How well do first-principles methods describe Yb5Co4Ge10 (P4/mbm)?

Density
- calculated, r²SCAN: 9.12 g/cm³
- lab: 9.1812 g/cm³ (single crystal, 293 K, X-ray density, single-crystal X-ray diffraction)